Simulation summary

ωB97X-D3(BJ) predicts that gaseous YCl3(CO)⁻ (doublet, anion of: carbonyltrichloroyttrium) has a highest chlorine atomic spin population (Hirshfeld) of 0.02 and a Hirshfeld spin population on the carbonyl ligand of 0.69.
r²SCAN+rVV10 gives an unsupported (111) nanosheet comprising 2 cationic layers of orthorhombic Pca21-Hf0.5Zr0.5O2 (polar axis ∥ c, alternating Hf/Zr planes, relaxed in-plane cell, as-cut areas, clean, +/− faces from as-cut P) (remark: not checked against measurements; the film left that phase as it relaxed, and what it became depends on the search) a ⟨q_Bader⟩ of cations in cation layer 1 (numbered from the surface that P points to) of 2.66 e and a ⟨q_Bader⟩ of cations in cation layer 2 (numbered from the surface that P points to) of 2.66 e.